{"formula": "ordered Mg₀.₅Cd₀.₅S", "sg": "Pmmn, No. 59", "xc": "HSE06", "remark": "doubtful: it includes the strain energy of another functional's geometry", "E_f [eV atom⁻¹]": -1.1}
{"formula": "BaSr₂BN₃", "sg": "P4/mmm, No. 123", "xc": "rSCAN", "E_f [eV atom⁻¹]": -1.0}
{"formula": "GeNb3C3Sn", "sg": "Pmm2", "xc": "HSE06", "remark": "doubtful: it includes the strain energy of another functional's geometry", "E_f [eV atom⁻¹]": 0.2}
{"formula": "RhLiNa₂H₆", "sg": "P-3m1, No. 164", "xc": "LDA", "E_f [eV atom⁻¹]": -0.5}
{"formula": "GaNbTiC", "sg": "P-3m1, No. 164", "xc": "r²SCAN", "E_f [eV atom⁻¹]": -0.8}
{"formula": "Cd₂Ca₃", "sg": "P-3m1, No. 164", "xc": "PBEsol", "E_f [eV atom⁻¹]": -0.2}
{"formula": "IrSi₂", "sg": "Pnnm, No. 58", "xc": "PBEsol", "E_f [eV atom⁻¹]": -0.5}
{"formula": "W₂Zr₂C₃", "sg": "Imm2, No. 44", "xc": "LDA", "remark": "doubtful: it includes the strain energy of another functional's geometry", "E_f [eV atom⁻¹]": -0.4}
{"formula": "Sn₃Pb₃S₂Se₄", "sg": "P-3m1, No. 164", "xc": "optB88-vdW", "remark": "doubtful: it includes the strain energy of another functional's geometry", "E_f [eV atom⁻¹]": -0.6}
{"formula": "SnTiLi₄O₆", "sg": "C2/m, No. 12", "xc": "r²SCAN", "E_f [eV atom⁻¹]": -2.4}
{"formula": "Sr₂SiAl₇", "sg": "P-4m2, No. 115", "xc": "mBEEF", "E_f [eV atom⁻¹]": -0.2}
{"formula": "Hf₂TaZr", "sg": "Fm-3m, No. 225", "xc": "HSE06", "remark": "doubtful: it includes the strain energy of another functional's geometry", "E_f [eV atom⁻¹]": 0.3}
{"formula": "CdBr₂ (cadmium bromide)", "sg": "Fm-3m, No. 225", "xc": "LAK", "E_f [eV atom⁻¹]": -1.0, "expt.": "CdBr2 (hexagonal): formation enthalpy -316.2 kJ/mol, or -1.092 eV/atom (298 K)"}
{"formula": "In₄NP₂As", "sg": "Cm, No. 8", "xc": "mBEEF", "E_f [eV atom⁻¹]": -0.1}
{"formula": "Er₂CaS₃", "sg": "P-3m1, No. 164", "xc": "r²SCAN", "E_f [eV atom⁻¹]": -2.4}
{"formula": "TaAlCa₂O₆", "sg": "R-3, No. 148", "xc": "PBEsol", "E_f [eV atom⁻¹]": -3.2}
{"formula": "Na₂SnF₆ (sodium hexafluorostannate)", "sg": "P-31m, No. 162", "xc": "PBEsol", "E_f [eV atom⁻¹]": -2.7}
{"formula": "SrCu2O3", "sg": "Cmmm", "xc": "BLYP", "E_f [eV atom⁻¹]": -1.5}
{"formula": "MoAs₂ (molybdenum diarsenide)", "sg": "P-6m2, No. 187", "xc": "SCAN", "E_f [eV atom⁻¹]": -0.2}
{"formula": "ordered Cs₀.₅Rb₀.₅VN₂", "sg": "F-43m, No. 216", "xc": "PBEsol", "E_f [eV atom⁻¹]": -0.8}
{"formula": "WO₃ (tungsten trioxide)", "sg": "Pbcm, No. 57", "xc": "r²SCAN", "E_f [eV atom⁻¹]": -2.3, "expt.": "WO3 (yellow, P21/c): formation enthalpy -200.8 kcal/mol (298 K)"}
{"formula": "Al₂AsPSe₈", "sg": "C2, No. 5", "xc": "LDA", "E_f [eV atom⁻¹]": -0.3}
{"formula": "AlB₄Sb₅", "sg": "R3m, No. 160", "xc": "PET-OMat-S (machine-learned potential)", "E_f [eV atom⁻¹]": 0.4}
{"formula": "AuPt₄", "sg": "R-3m, No. 166", "xc": "PET-OMAD-S (machine-learned potential)", "E_f [eV atom⁻¹]": 0.0}